{"compound": "shorted metal-ferroelectric-metal structure of Pca2_1 Hf₀.₅Zr₀.₅O₂(001) with Ti-terminated TiN(111) as top and bottom electrodes", "system": "8 cation planes thick, ordered alloy, rock-salt TiN strained to fit the film, abrupt single-domain model, polarization counted from cubic fluorite, with Ru in place of the metal of the electrode's first plane at its top interface, polarized away from the top interface, at the interface that the polarization points toward", "method": "r²SCAN+rVV10", "remark": "not checked against measurements; the film became distorted at an interface; the film reconstructed here", "areal density of contacts between oxygen in the film and titanium in the electrode [per nm²]": 22.7, "shortest distance from a film oxygen atom to an electrode titanium atom [Å]": 2.08, "mean interfacial bond length between film O and electrode Ti [Å]": 2.19, "areal density of contacts between hafnium in the film and titanium in the electrode [per nm²]": 12.6, "shortest distance from a film hafnium atom to an electrode titanium atom [Å]": 2.88, "mean interfacial bond length between film Hf and electrode Ti [Å]": 3.28}